DFT results

bare buckled-dimer Si(100)-p(2×2) + H (3.4 nm⁻²), recoil ejection of H from the surface, kick along the outward normal to the H atom, which has 1 H-Si bond to the surface and is outermost, 1.18 nm² cell at 0 K | PBEsol on r²SCAN geometries (remark: the same calculation in r2SCAN missed its lab check on differences between elements' cohesive energies) | E$_{removal}$ (neutral H to infinite separation, unrelaxed) 3.49 eV
originally bare monoclinic HfO$_2$($\bar{1}$11) to which HCl has been added at 3.1 per nm², recoil ejection of HfCl from the surface, kick along the outward normal to the group HfCl as a whole, which has 5 Hf-O bonds to the surface and whose Hf lies 2.47 Å below the highest atom, 1.31 nm² cell at 0 K | PBEsol on r²SCAN geometries (remark: not checked against measurements) | frozen-geometry removal energy E$_{rem}$ of neutral HfCl 20.00 eV
initially clean Cu(111) with 4.6 H atoms added per nm², recoil ejection of Cu from the surface, kick along the outward normal to the Cu atom, which has 9 Cu-Cu and 2 Cu-H bonds to the surface and lies 0.91 Å below the highest atom, 0.66 nm² cell at 0 K | PBEsol on r²SCAN geometries (remark: the same calculation in r2SCAN missed its lab check on differences between elements' cohesive energies) | E$_{removal}$ (neutral Cu to infinite separation, unrelaxed) 5.26 eV